r²SCAN gives IrPd2Ga2 [Cmmm] a CIELAB lightness of 75, an a* coordinate in CIELAB color space of 1, a color parameter b* of 7 and a C*_ab of 7. r²SCAN predicts that MgZr4Ag [P4/mmm] has a CIELAB lightness of 80, an a* coordinate in CIELAB color space of 3, a color parameter b* of -2 and a C*_ab of 4. r²SCAN predicts that Y3Pt2Sn3 [P-62m] has a CIELAB lightness of 77, an a* coordinate in CIELAB color space of 6, a color parameter b* of -1 and a C*_ab of 6. r²SCAN predicts that Sc2Pt2In3Ga [Cm] has a CIELAB lightness of 77, an a* coordinate in CIELAB color space of 2, a color parameter b* of 1 and a C*_ab of 2. r²SCAN gives MoMnCo [Imma] a CIELAB lightness of 83, an a* coordinate in CIELAB color space of -2, a color parameter b* of 0.00 and a C*_ab of 2. r²SCAN gives La2Au3Si [Fmmm] a CIELAB lightness of 77, an a* coordinate in CIELAB color space of -2, a color parameter b* of 11 and a C*_ab of 11. r²SCAN predicts that Zr4Zn3Al [P4/mmm] has a CIELAB lightness of 77, an a* coordinate in CIELAB color space of 3, a color parameter b* of -2 and a C*_ab of 3. r²SCAN+rVV10 gives Ba2CaLaS4 [P2/m] a CIELAB lightness of 34, an a* coordinate in CIELAB color space of 0.00, a color parameter b* of -12 and a C*_ab of 12. r²SCAN+rVV10 gives Co2PtSe6 [C2/m] a CIELAB lightness of 73, an a* coordinate in CIELAB color space of -2, a color parameter b* of 1 and a C*_ab of 2. r²SCAN gives Zr5CAs3 [P6_3/mcm] a CIELAB lightness of 77, an a* coordinate in CIELAB color space of 2, a color parameter b* of 3 and a C*_ab of 4. r²SCAN gives TaVNi [Amm2] a CIELAB lightness of 81, an a* coordinate in CIELAB color space of 2, a color parameter b* of 0.00 and a C*_ab of 2. r²SCAN predicts that VCr4Mn5 [P4/mmm] has a CIELAB lightness of 70, an a* coordinate in CIELAB color space of 2, a color parameter b* of -1 and a C*_ab of 2.